Computed values

compound  symmetry  case  functional  remark  result
Ta-Pt-Al compound TaPt2Al  #123  -  PBEsol  -  near-Fermi-level density of states (DOS, window half-width ≈ 0.2 eV) 0.645 states/eV per atom; average band velocity magnitude at E_F 4.552 10⁵ m/s; isotropic shear modulus μ (Hill approximation) 70.40 GPa; Hill-averaged Young's modulus 191.9 GPa; elastic constant C11 293.2 GPa; elastic constant C12 182.6 GPa
W-Ru-Pt compound WRu2Pt  #123  -  r2SCAN  -  V/N 14.4 Å^3/atom
Ti3Ru3Ir2RhAl3  #44  -  PET-OMat-S (machine-learned potential)  -  V/N 14.1 Å^3/atom
MgCdHg2Te4  Pm  -  PET-MAD-S 1.6 (machine-learned potential)  -  formation energy per atom -0.52 eV atom⁻¹
In2AuAlSb2P2  #1  -  HSE06  -  calculated minimum vertical band gap 1.175 eV; hole eff. mass (directional harmonic avg.) 0.442 m₀
Ga4TeSeS2  Cm  -1% biaxial strain in the (100) plane  rVV10  -  E(ε) − E(0) 1.615 meV/atom; mean in-plane stress σ_∥ (positive = tensile) -1.014 GPa
InCrO2 (indium chromium oxide)  #166  -  HLE17  -  near-Fermi-level density of states (DOS, window half-width ≈ 0.2 eV) 0.074 states/eV per atom; maximum atom-resolved spin moment 3.062 μB
Hf2NbCN2  I4/mmm  -  optB88-vdW  -  calculated band gap E_g 0.00 eV
In5GaAs6 (indium gallium arsenide)  #157  -  LDA  doubtful: it includes the strain energy of another functional's geometry  formation energy per atom -0.21 eV atom⁻¹
ordered In0.6Al0.4Sb0.4As0.6  #160  uniaxially strained by +1% along [1-100]  r2SCAN  -  V/N 28.9 Å^3/atom
ordered Hf0.5Zr0.5Cl2  #6  -  rev-vdW-DF2  -  calculated band gap E_g 0.89 eV
V-Fe-Rh compound VFe2Rh  #139  -  r2SCAN  doubtful  frequency of the lowest Γ-point optical mode (negative values denote imaginary frequencies) 160.2 cm^-1